Simulation summary

r2SCAN meta-GGA predicts that Al2 Ga2 In1 Sb5 (space group R3m, no. 160) (remark: doubtful: the gap is so narrow that the bands may be inverted) has a hole mass (harmonic mean over directions) of 0.091 m_e.
DFT (PBEsol) gives Co1 Fe1 (space group Imma, no. 74) a density of 8.709 g/cm³, a mean distance to the nearest neighbour of 2.413 Å, a lattice constant a of 2.787 Å, a lattice constant b of 3.955 Å, a lattice constant c of 7.940 Å and a mean distance from the Co site to its 12 nearest neighbours of 2.545 Å. As measured, Co1 Fe1 (wairauite, Pm-3m) has a density of 8.23 g/cm³ (calculated from X-ray cell).
DFT (PBE) gives Ag1 H3 Hg1 (space group Pm-3m, no. 221) (with the lattice vectors of NaHgH3) a computed band gap of 0.0 eV.
DFT (PBE) predicts that HfZrO4 (space group Pmmn) (-0.8% biaxial strain in the (001) plane) has a volume of 11 Å³/atom.
SevenNet-l3i5 (machine-learned potential) predicts that Bi1 Hf6 Sb1 (space group P-6m2, no. 187) has an elastic constant C44 of 12.18 GPa.
vdW-DF-C09 gives S3 Se1 W2 (space group P3m1, no. 156) a computed smallest direct gap of 1.514 eV.
PBE+D2 predicts that body-centered cubic Ag (remark: doubtful) has a density of states within about 0.2 eV of the Fermi level of 0.288 states/eV per atom.
r2SCANh predicts that Be1 O4 Se1 (space group I-4, no. 82) has a computed band gap of 6.2 eV.